## ScSb3Se2Te4, two-dimensional (2D) nanosheet
DFT-PBE results
energy of formation: -0.48 eV per atom